{"compound": "InGa5N6", "space_group": "R3, no. 146", "system": "(11-20) plane strained biaxially by -0.8%", "method": "GLLB-SC", "direction-averaged hole mass mh (harmonic mean) [m_e]": 0.408}
{"compound": "In2GaPAs2", "space_group": "Cm, no. 8", "system": "(001) plane strained biaxially by -2%", "method": "SevenNet-l3i5 (machine-learned potential)", "remark": "without LO-TO splitting", "highest-frequency Γ mode without LO–TO splitting [1/cm]": 340}
{"compound": "BiSbSeTe2", "space_group": "Cm, no. 8", "method": "PET-MAD-S 1.6+D3(BJ) (machine-learned potential)", "remark": "without LO-TO splitting", "highest-frequency Γ mode without LO–TO splitting [1/cm]": 183}
{"compound": "Fe3CoB4", "space_group": "Pm, no. 6", "system": "under uniaxial strain of -1.5% in the [010] direction", "method": "DFT-PBE", "V/N [Å³ per atom]": 7.9}
{"compound": "B2 CoFe", "measured": "ordered moment = 2.9 μB (for Fe)", "method": "DFT-r2SCAN", "electronic DOS in a window of about ±0.2 eV centered on the Fermi energy [states/eV per atom]": 0.363, "mean Fermi speed [10⁵ m/s]": 5.713, "electron spin polarization in an energy window around EF [%]": -23.84, "highest spin moment of any atom [μ_B]": 3.044}
{"compound": "rocksalt HfC", "method": "DFT-PBEsol", "V/N [Å³ per atom]": 12.3}
{"compound": "SnO2", "space_group": "P63mc, no. 186", "measured": "SnO2 (phase not stated): band gap = 3.6 eV (bulk, approximate)", "method": "HSEsol", "theoretical bandgap [eV]": 3.08}
{"compound": "KBa4Sb3O", "space_group": "I4/mcm, no. 140", "method": "DFT-PBE", "formation energy from the elements [eV/atom]": -1.35}